Computed values

With r2SCAN+rVV10, we obtain for SnSr₂Se₂S₂ (P2₁/m, #11) a calculated density of 4.41 g/cm3.

Calculations on TlCeS2 (R-3m) with r2SCAN+rVV10 yield a net magnetization of 0.2 μB/atom.